DFT results

1. AlGaMg2Li4 [Cmm2]: r²SCAN atomic volume 17 Å³ per atom
2. hafnium lead carbide MAX phase: r²SCAN net magnetic moment μ 0.0 μB/atom